DFT-PBEsol run on orthorhombic Cs₂Li₂TiSe₄ in C222 finished: lowest photon energy hν with α ≥ 10 μm⁻¹ = 2.505 eV, reflectance at 589 nm = 21.96 %, real part of the complex refractive index at 589 nm = 2.763, extinction coefficient at 589 nm = 0.028, real part of the complex refractive index at 193 nm = 1.871, extinction coefficient at 193 nm = 1.471
DFT-r2SCAN run on CsOsF6 in R-3m finished: lowest photon energy hν with α ≥ 10 μm⁻¹ = 4.765 eV, reflectance at 589 nm = 6.199 %, real part of the complex refractive index at 589 nm = 1.663, extinction coefficient at 589 nm = 0.000, extinction coefficient at 193 nm = 0.037
DD-RSH-CAM run on rhombohedral TlLaIn₂Cl₆ in R3 finished: lowest photon energy hν with α ≥ 10 μm⁻¹ = 5.475 eV, reflectance at 589 nm = 9.711 %, real part of the complex refractive index at 589 nm = 1.905, extinction coefficient at 589 nm = 0.000, real part of the complex refractive index at 193 nm = 2.468, extinction coefficient at 193 nm = 0.886
DFT-HSE06 run on rhombohedral BaAlGaB₂O₇ in R3 finished: lowest photon energy hν with α ≥ 10 μm⁻¹ = 7.902 eV, reflectance at 589 nm = 4.658 %, real part of the complex refractive index at 589 nm = 1.550, extinction coefficient at 589 nm = 0.000, real part of the complex refractive index at 193 nm = 1.742, extinction coefficient at 193 nm = 0.030
r2SCAN+rVV10 run on Pd2SiGeSe6 in Cm finished: lowest photon energy hν with α ≥ 10 μm⁻¹ = 1.808 eV, reflectance at 589 nm = 36.65 %, real part of the complex refractive index at 589 nm = 3.847, extinction coefficient at 589 nm = 0.892, real part of the complex refractive index at 193 nm = 1.934, extinction coefficient at 193 nm = 1.787
DFT-r2SCAN run on triclinic Co₃RhAs₄P₄ in P1 finished: lowest photon energy hν with α ≥ 10 μm⁻¹ = 1.131 eV, reflectance at 589 nm = 48.39 %, real part of the complex refractive index at 589 nm = 5.046, extinction coefficient at 589 nm = 1.599, real part of the complex refractive index at 193 nm = 1.514, extinction coefficient at 193 nm = 2.591
PBE0 run on monoclinic ordered MgAg₂Sn₀.₅Ge₀.₅Se₄ in C2 finished: lowest photon energy hν with α ≥ 10 μm⁻¹ = 3.005 eV, reflectance at 589 nm = 21.16 %, real part of the complex refractive index at 589 nm = 2.704, extinction coefficient at 589 nm = 0.005, real part of the complex refractive index at 193 nm = 2.234, extinction coefficient at 193 nm = 1.364
DFT-r2SCAN run on cubic magnesium sulfate in F4̄3m finished: lowest photon energy hν with α ≥ 10 μm⁻¹ = 8.906 eV, reflectance at 589 nm = 2.494 %, real part of the complex refractive index at 589 nm = 1.375, extinction coefficient at 589 nm = 0.000, real part of the complex refractive index at 193 nm = 1.476, extinction coefficient at 193 nm = 0.000 [expt.: MgSO4 (phase not stated): refractive index 1.568 (at 589 nm)]